Calculated properties

## Zr2O in P42/mnm, (001) surface, 8.1 Å film
GGA-PBEsol results
average DOS within approximately ±0.2 eV of the Fermi level: 0.861 states/eV per atom

## scandium aluminum germanide ScAlGe, film with its surfaces parallel to the (100) planes, film thickness ~8 Å, plane indexed on the ordered lattice, In replacing the outermost Al atoms
r2SCAN meta-GGA results
average DOS within approximately ±0.2 eV of the Fermi level: 0.451 states/eV per atom